When a Zn atom (bonded to 4 O; to 3 O without the defect; 3.39 Å from the defect) at interstitial H (charge +1; as a hydroxyl; nearest metals Zn at 2.3 Å, Ga at 2.6 Å, Ga at 2.6 Å, Zn at 2.6 Å and Zn at 2.7 Å) in Ga-Zn-O in the amorphous phase (Ga:Zn at. ratio 1:1) is calculated with HSE06 on r2SCAN geometries (remark: such values missed their lab check; a learned potential made the glass), the quadrupole coupling C_Q of ⁶⁷Zn is 45.0 MHz. When a Zn atom (bonded to 4 O; 3.10 Å from the defect) at an O vacancy holding one H (charge -1; as H on metal; the missing O was bonded to 1 In and 3 Zn; nearest metals Zn at 1.7 Å, In at 1.8 Å, Zn at 2.2 Å, Zn at 2.5 Å and Zn at 3.5 Å) in a-In–Ga–Zn–O with cation ratio In:Ga:Zn = 1:1:2 is calculated with r2SCAN meta-GGA (remark: such values missed their lab check; a learned potential made the glass; it may ionize in a larger cell; metals trap two of the electrons, and in HSE06 such forms are almost never as stable as charge +1), the quadrupole coupling C_Q of ⁶⁷Zn is -21.0 MHz and the field-gradient asymmetry η is 0.67.